crystal, space group, theory, average volume per atom [A^3/atom]
Ca6Al3GaAs8, P1, PBEsol, 23.6